Formula; Space group; System; Functional; Remark; Result
Ca2Au4Zn3Sn; P-4m2; neutral Zn vacancy (8-fold site), 30-atom cell; HSE; -; density of states within about 0.4 eV of the Fermi level 0.339 states/eV per atom
MgAl2O4; Cmcm; -; PBE0; -; "computed widest gap near the Fermi level 7.892 eV; computed gap between filled and empty levels 7.892 eV"
Sn2GeSeTe2; P3m1; substitutional P on the Se site (PSe) (next to 6 Sn), substituted fraction x = 1/6; HSE; doubtful: it includes the strain energy of another functional's geometry; substitution energy 1.2 eV
ordered SrTa0.5Nb0.5O3; P4/mmm; neutral antisite Nb on the Ta sublattice (NbTa), relative to the pure elements, supercell of 40 atoms; PET-OMat-S (machine-learned potential); -; defect formation energy 0.5 eV